Simulation summary

* MgScSi (Pnma, no. 62): DFT (r2SCAN) E_f -0.51 eV per atom